Computed values

ωB97M-V//ωB97X-D3(BJ) predicts that gaseous Ir(N2) (name: (dinitrogen)iridium) has a weight of Ir-centered 6s orbitals in the vertical-ionization hole orbital of 51 %, a weight of Ir-centered 5d orbitals in the vertical-ionization hole orbital of 47 % and an RMS radius of the orbital vacated by vertical ionization of 1.5 Å.